RPBE//rev-vdW-DF2 gives the overall reaction Mo(CH2CHCHCH2)3(g) + (3/2) NH3(g) → Mo(s) + (21/4) C2H4(g) + (3/2) HCN(g) (remark: this method missed its lab check, putting depositions too far uphill) a reaction energy from total electronic energies of 1.65 eV, a ΔG_rxn (200 °C, each gas at 1 bar) of -2.32 eV, a ΔG_rxn (300 °C, each gas at 1 bar) of -3.06 eV and a ΔG_rxn (400 °C, each gas at 1 bar) of -3.80 eV.

DFT (PBEsol) gives the wurtzite polymorph of AlN ((0001)-oriented film, ε = -1% (biaxial), monodomain) (remark: not checked against measurements) a piezoelectric constant e33 of 1.40 C/m², a piezoelectric constant e31 of -0.69 C/m², a piezoelectric constant e15 of -0.41 C/m² and an e31,f of -1.09 C/m².

CCSD(T)//ωB97X-D3(BJ) gives the gas-phase dissociation 1-C6H12 → CH2CHCH2CH2CH2 + CH3 (parent molecule: 1-hexene) (remark: not checked against measurements) a bond strength (BDE, 0 K) of 3.77 eV.

r2SCAN meta-GGA gives a Zn atom (bonded to 3 O and 1 H; to 4 O without the defect; 1.75 Å from the defect) at an O vacancy holding one H (charge +1; as H on metal; the missing O was bonded to 4 Zn; nearest metals Zn at 1.7 Å, Zn at 2.0 Å, Zn at 2.4 Å, Zn at 2.6 Å and Zn at 3.4 Å) in amorphous In-Zn oxide (In:Zn = 1:3) (remark: not checked against measurements; a learned potential made the glass; includes a lasting rearrangement of the glass; without the cell's charged background, about 0.2 eV higher per unit of positive charge; with the core hole its sign may differ) an initial-state Zn 1s binding energy relative to the average for zinc in the defect-free film of 0.75 eV and an initial-state Zn 1s core-level binding energy shift relative to the same atom in the defect-free structure of 0.86 eV.

PBE0-D3(BJ)//ωB97X-D3(BJ) predicts that the gas-phase dissociative ionization e⁻ + SiF3(OSiMe3) → SiF2(OSiMe3)⁺ (rearranged) + F + 2 e⁻ (remark: not checked against measurements) has a thermochemical threshold Eth(0 K) of 12.77 eV.

LAK ΔSCF on r2SCAN geometries gives a Zn atom (neighbours O at 1.81, 1.90 and 1.90 Å; nearest metal Zn at 2.92 Å; 2.35 Å from the defect) at an O vacancy (charge +2; the missing O was bonded to 1 Ga and 3 Zn; nearest metals Zn at 2.0 Å, Zn at 2.3 Å, Zn at 2.5 Å, Ga at 3.2 Å and Ga at 3.2 Å) in amorphous Ga-Zn oxide (Ga:Zn = 1:1) (remark: not checked against measurements; a learned potential made the glass; includes a lasting rearrangement of the glass; without the cell's charged background, about 0.2 eV higher per unit of positive charge) a Zn 2p XPS binding energy shift vs. the mean over Zn atoms in the defect-free film of 0.82 eV.

ωB97M-V//r2SCAN+rVV10 predicts that GaMe3 adsorbed on dried amorphous SiO2, with strained, exposed Si and 1.4 free OH per nm² (coverage 0.69 per nm², reacted: split into GaC2H6 (on O) and CH3 (on Si), 1 Ga-C bond opened) (remark: the same calculation in r2SCAN+rVV10 missed its lab check; one small patch, and a learned potential made the glass; the surface is metastable, as it has a lower form; other products may be lower) has an energy of reactive adsorption from the gas phase, negative for exothermic adsorption of -3.12 eV.

r2SCAN+rVV10 gives HfCp(NMe2)3 adsorbed on bare bixbyite Y2O3(111) (intact molecule, surface coverage 0.52 nm^-2) a shortest bond from adsorbate C to surface Y of 3.05 angstrom, a shortest bond from adsorbate N to surface Y of 2.49 angstrom, a shortest bond from adsorbate Hf to surface O of 2.03 angstrom, a largest change in hafnium-nitrogen bond length on adsorption of 0.278 angstrom, a largest change in hafnium-carbon bond length on adsorption of -0.043 angstrom and a largest change in carbon-nitrogen bond length on adsorption of -0.025 angstrom.

r2SCAN meta-GGA gives an O atom (bonded to 3 Ga at 1.88 to 1.90 Å) (the 2nd highest in coupling of 3 such) in Ga2O3 (amorphous) (quenched, defect-free, sample ID 1) (remark: such values missed their lab check; a learned potential made the glass) a ¹⁷O C_Q of 5.97 MHz and an EFG tensor asymmetry of 0.70.

HISS gives a C3≡Si• dangling bond near the Al2O3/4H-SiC(0001) interface (0.9 Å into the 4H-SiC from interface 1, the Si face, (0001), of 4H-SiC against Al2O3, total charge 0, reaction: Si• + H2 → Si-H + H) (remark: one path at one site in one model; the same calculation in HSE06 missed its lab check) a ΔEIS vs. DB⁰ + H2(g) of 0.90 eV and a ΔE of reaction, isolated reactants to isolated products of 0.69 eV.

DFT (PBEsol) predicts that perovskite SrTiO3 with 1 Ga substituting for Ti and 1 H interstitial per 4 formula units (lowest in energy of the configurations tested, no applied stress, space group Pm, referred to pseudocubic axes a ≤ b ≤ c) (remark: the same calculation in r2SCAN+rVV10 missed its lab check; the cell is polar, so this may be a frozen ferroelectric's response; omits the quantum motion that keeps real SrTiO3 non-polar) has an a-axis soft-mode frequency of 133 1/cm, a soft-mode frequency (E ∥ b) of 48 1/cm, a soft-mode wavenumber along c of 87 1/cm, a relative contribution of the soft mode to the lattice dielectric constant along a of 0.33, a fraction of the b-axis ionic permittivity due to the soft mode of 0.51 and a ratio of the soft-mode dielectric strength to the ionic permittivity along c of 0.10.

transition-state theory on r2SCAN+rVV10 gives RuO4 adsorbed on a full inhibitor layer of HCOOH (bound by HCOOH → CHO2* + ½ H2; 7.6 per nm²) on Ru(0001) (clean surface) (1.57 nm² supercell) (remark: not checked against measurements; with estimated vibrations) an activation energy for molecular desorption from the Arrhenius equation at 250 °C of 1.53 eV, a log10 of the pre-exponential factor for molecular desorption in s⁻¹ at 250 °C of 17.2, a log10(k_des/s⁻¹) for molecular desorption at 150 °C of -1.0, a log10(k_des/s⁻¹) for molecular desorption at 250 °C of 2.5 and a log10(k_des/s⁻¹) for molecular desorption at 350 °C of 4.8.

ωB97X-D3(BJ) predicts that gaseous Mo(CO)⁺ (sextet, cation of: carbonylmolybdenum) has a Mo–C interatomic distance of 2.191 angstrom.

RPBE on rescaled r2SCAN geometries predicts that an unsupported 0.92-nm-thick nanosheet with (100) faces, made of ZrN (Fm-3m) (4 monolayers) (remark: this method missed its lab check on elements' work functions) has an electron work function of 1.97 eV.

transition-state theory on HSE06-D3(BJ)//r2SCAN+rVV10 predicts that the reaction SiH3* + H* → SiH2* + H2(g) (elimination from an adsorbed fragment; the group's H leaves with the other site's H) at two bonded surface atoms (Si-SiH3 and Si-H) on H-covered Si(110) surface, apart from the reacting sites (1.25 nm² surface cell) (remark: not checked against measurements) has a log₁₀ of the first-order rate constant for barrier crossing at 400 °C, in s⁻¹ of -6.5, a log₁₀ of the first-order rate constant for barrier crossing at 600 °C, in s⁻¹ of -2.1, a log₁₀ of the first-order rate constant for barrier crossing at 800 °C, in s⁻¹ of 0.7 and a log₁₀ of the first-order rate constant for barrier crossing at 1000 °C, in s⁻¹ of 2.7.

HSE06 hybrid DFT gives Ti on Hf's site next to interstitial O in HfO2 (Pca21) (in its lowest form at each charge) (remark: not checked against measurements) a (+2/0) charge transition level above the VBM at -1.5% hydrostatic volume change of 1.061 eV, a (+2/0) charge transition level above the VBM at +1.5% hydrostatic volume change of 1.041 eV, a CTL (+2/0) referenced to the valence band edge, -2% in-plane biaxial strain on (001) of 0.979 eV, a CTL (+2/0) referenced to the valence band edge, +2% in-plane biaxial strain on (001) of 1.105 eV, a (+2/0) charge transition level above the VBM at -1% strain under uniaxial stress along [100] of 1.036 eV and a (+2/0) charge transition level above the VBM at +1% strain under uniaxial stress along [100] of 1.061 eV.